Within HSE06 on r2SCAN geometries, an O atom (bonded to 2 In and 1 Ga at 1.85 to 2.17 Å) in amorphous In-Ga-Zn oxide (In:Ga:Zn = 3:2:1) (defect-free, quenched sample 6) (remark: such values missed their lab check; a learned potential made the glass) is found to have a C_Q (e²qQ/h) of ¹⁷O of 5.30 MHz.